crystal & symmetry & system & functional & result \\
\hline
Cd2ZnS3 & Imm2 & - & PBE & wavenumber of the lowest-lying optical phonon at the Brillouin zone centre (negative if imaginary) 55.39 cm⁻¹ \\
CaFeSi$_{2}$O$_{6}$ & C2/c & -0.75% uniaxial strain parallel to [001] & PBEsol+U & largest atomic spin magnetic moment 3.679 μ_B \\
CeGa$_{3}$B$_{3}$ & R3m & - & PBEsol & E$_{form}$ 0.17 eV/atom \\
PbSb2Te4 & I-4m2 & - & PET-OMat-S (machine-learned potential) & wavenumber of the lowest-lying optical phonon at the Brillouin zone centre (negative if imaginary) -87.29 cm⁻¹ \\